When AgZn₅ (F4̄3m) is calculated with PBEsol, the cell volume per atom is 15 Å^3/atom.
When Ba₂MnTaO₆ (Fm3̄m) is calculated with PET-OMat-S (machine-learned potential), the cell volume per atom is 14 Å^3/atom.